Computed values

Sn3SSe5 (R3) by r2SCAN+D3(BJ) => a 6.576 Å, c-axis length 18.58 Å, density ρ 5.605 g/cm^3, average nearest-neighbor distance 2.654 Å, shortest Se–X distance (X in the first shell) 2.693 Å, maximum distance from Se to its first-shell neighbors 2.715 Å
AuBa$_{2}$P (Fm$\bar{3}$m), under biaxial strain of -0.75% in the (111) plane by r2SCAN meta-GGA => a 7.861 Å, density ρ 6.874 g/cm^3, average nearest-neighbor distance 3.392 Å, shortest Ba–X distance (X in the first shell) 3.392 Å, maximum distance from Ba to its first-shell neighbors 3.439 Å, ε$_{zz}$ (z normal to the (111) plane) 0.698 %
BaB$_{2}$GeO$_{6}$ (R$\bar{3}$), +0.75% uniaxial deformation along [0001] by r2SCAN meta-GGA => a 4.843 Å, c-axis length 17.40 Å, density ρ 4.617 g/cm^3, average nearest-neighbor distance 1.561 Å, shortest B–X distance (X in the first shell) 1.376 Å, maximum distance from B to its first-shell neighbors 1.376 Å
Ge3Si2C (P3m1), +2.4% biaxial strain in the (11-20) plane by r2SCAN meta-GGA => a 3.774 Å, c-axis length 9.331 Å, density ρ 4.203 g/cm^3, average nearest-neighbor distance 2.176 Å, shortest Ge–X distance (X in the first shell) 2.220 Å, maximum distance from Ge to its first-shell neighbors 2.485 Å
NiCoB$_{2}$ (Pmn2$_{1}$) by r2SCAN meta-GGA => a 2.968 Å, b-axis lattice constant 5.383 Å, c-axis length 3.879 Å, density ρ 7.463 g/cm^3, average nearest-neighbor distance 1.943 Å
lead chloride (P2$_{1}$/m), under biaxial strain of +1.5% in the (100) plane by HSE06 hybrid DFT => a 5.512 Å, b-axis lattice constant 4.630 Å, c-axis length 7.685 Å, density ρ 4.993 g/cm^3, average nearest-neighbor distance 2.892 Å, shortest Pb–X distance (X in the first shell) 2.890 Å; vs observed: unstrained PbCl2 (cotunnite, Pnma): density = 5.91 g/cm³
Sc$_{2}$CS (P6$_{3}$/mmc) by DFT (PBEsol) => a 3.410 Å, c-axis length 11.82 Å, density ρ 3.740 g/cm^3, average nearest-neighbor distance 2.392 Å
GeSi$_{2}$ (I$\bar{4}$m2), +2.4% uniaxial deformation along [001] by r2SCAN meta-GGA => a 3.875 Å, c-axis length 16.89 Å, density ρ 3.374 g/cm^3, average nearest-neighbor distance 2.388 Å, shortest Ge–X distance (X in the first shell) 2.403 Å, maximum distance from Ge to its first-shell neighbors 2.407 Å
ordered Mg0.75Cd0.25S0.25Se0.25Te0.5 (Cm), at 3 GPa by r2SCAN meta-GGA => a 8.592 Å, b-axis lattice constant 8.594 Å, c-axis length 7.366 Å, density ρ 4.145 g/cm^3, average nearest-neighbor distance 2.534 Å, shortest Mg–X distance (X in the first shell) 2.430 Å
fluorite-type cobalt disilicide by r2SCAN meta-GGA => a 5.312 Å, density ρ 5.100 g/cm^3, average nearest-neighbor distance 2.300 Å, average distance from Si to its 4 nearest neighbors 2.300 Å; vs observed: a = 5.365 Å (fluorite, 298 K), density = 4.94 g/cm³ (fluorite, pycnometry)
HgSnS$_{2}$ (R$\bar{3}$m) by r2SCAN meta-GGA => a 3.659 Å, c-axis length 27.40 Å, density ρ 6.013 g/cm^3, average nearest-neighbor distance 2.846 Å
VCuAl (P4/nmm) by r2SCAN meta-GGA => a 3.065 Å, c-axis length 8.443 Å, density ρ 5.922 g/cm^3, average nearest-neighbor distance 2.506 Å, average distance from V to its 14 nearest neighbors 2.757 Å